HfPt2S6 [P-31m] by PBE+D3(BJ) → hole mass (harmonic mean over directions) 0.633 m_e
TaNb3N4 [C2] by PBEsol (remark: doubtful) → hole mass (harmonic mean over directions) 0.828 m_e
Sb2Se3 [Pnma], sheet, 1 layer by PBE+D3(BJ) (remark: doubtful) → hole mass (harmonic mean over directions) 0.565 m_e
Cd10SeSTe8 [Pm] by PBE+D4 → hole mass (harmonic mean over directions) 0.135 m_e, energy of mixing from Cd5STe4 and Cd5SeTe4 in the Cm structure -0.579 meV/atom
In2ScGa3N6 [Cm] by LDA → hole mass (harmonic mean over directions) 0.425 m_e
LiGaSSe [Pmn2_1] by PBEsol → hole mass (harmonic mean over directions) 0.783 m_e
Cd3Zn2S3Se2 [R3m] by r²SCAN+D3(BJ) → hole mass (harmonic mean over directions) 0.416 m_e
CdZnBr4 [C2/m] by PBE+D3(BJ) (remark: doubtful) → hole mass (harmonic mean over directions) 1.302 m_e
HfZrTiS6 [R3] by PBE+D3(BJ) → hole mass (harmonic mean over directions) 0.524 m_e
MgCdZn2S4 [P3m1] by PBEsol → hole mass (harmonic mean over directions) 0.499 m_e, shear modulus (Hill average) 22.71 GPa, Young's modulus (Hill average) 61.25 GPa, elastic constant C11 98.02 GPa, elastic constant C12 51.92 GPa
ScInAl2O6 [Cm] by PBEsol (remark: doubtful) → hole mass (harmonic mean over directions) 3.468 m_e
SnSSe [P3m1], two-dimensional (2D) nanosheet, 2-layer by LAK → hole mass (harmonic mean over directions) 0.471 m_e
In2SeS [P6_3mc] by LDA → hole mass (harmonic mean over directions) 0.139 m_e
gamma-gallium selenide [R3m], two-dimensional (2D) nanosheet, 2-layer by r²SCAN+D3(BJ) → hole mass (harmonic mean over directions) 2.889 m_e
Pb5S2Se3 [C2/m] by r²SCAN+rVV10 (remark: doubtful) → hole mass (harmonic mean over directions) 0.150 m_e
In3GaSe3S [Pm], two-dimensional (2D) nanosheet, 1-layer slab by r²SCAN+D3(BJ) (remark: doubtful) → hole mass (harmonic mean over directions) 5.926 m_e
In4Se3S [C2/m], two-dimensional (2D) nanosheet, 1-layer slab by revPBE+D3 → hole mass (harmonic mean over directions) 4.370 m_e
lithium phosphide (Li3P) [P6/mmm] by PBEsol → hole mass (harmonic mean over directions) 0.663 m_e, highest zone-centre vibration of the computed cell 543.0 cm⁻¹
TaNbP2O10 [P4mm] by PW91 (remark: doubtful) → hole mass (harmonic mean over directions) 1.931 m_e
lithium thiogermanate (Li4GeS4) [Cmcm] by PBE (remark: doubtful) → hole mass (harmonic mean over directions) 1.132 m_e
Li4AgCl5 [I4/mmm] by PBEsol → hole mass (harmonic mean over directions) 0.564 m_e, shear modulus (Hill average) 17.49 GPa, Young's modulus (Hill average) 45.47 GPa, elastic constant C11 62.81 GPa, elastic constant C12 30.69 GPa
Sc2TaNbO8 [P1] by PBEsol → hole mass (harmonic mean over directions) 3.719 m_e, energy of mixing from ScTaO4 and ScNbO4 in the Pc structure 0.472 meV/atom
2H-tin disulfide, two-dimensional (2D) nanosheet, 2-layer by PBE+D3(BJ) → hole mass (harmonic mean over directions) 0.452 m_e
GeSnSiN4 [I2_12_12_1] by GLLB-SC (remark: doubtful) → hole mass (harmonic mean over directions) 2.490 m_e
Ga3AsPN [P2_1] by r²SCAN+rVV10 (remark: doubtful) → hole mass (harmonic mean over directions) 0.312 m_e
HfZrTiGeO8 [P2] by PBE (remark: doubtful) → hole mass (harmonic mean over directions) 2.292 m_e
Al2In2GaAs2Sb3 [Pm] by r2SCAN (remark: doubtful: the gap is so narrow that the bands may be inverted) → hole mass (harmonic mean over directions) 0.103 m_e
ScIn2AlO6 [R3] by LDA (remark: doubtful) → hole mass (harmonic mean over directions) 2.442 m_e
Ga4SbAs2P [P-42m] by LAK → hole mass (harmonic mean over directions) 0.121 m_e, energy of mixing from Ga4As3P and Ga4Sb3P in the P-43m structure 23.54 meV/atom
Li3Ga2AlS5O [Cm] by WC (remark: doubtful) → hole mass (harmonic mean over directions) 0.685 m_e
Sr3CaPb2Ti2O12 [P-4] by PBEsol (remark: doubtful) → hole mass (harmonic mean over directions) 2.855 m_e
La2HfZrO7 [Imma] by PBEsol → hole mass (harmonic mean over directions) 0.766 m_e